{"formula": "TaVCTe2", "sg": "P3m1", "xc": "HSE06+D3(BJ)", "remark": "without LO-TO splitting", "maximum zone-center phonon frequency (no LO-TO splitting) [cm^-1]": 605}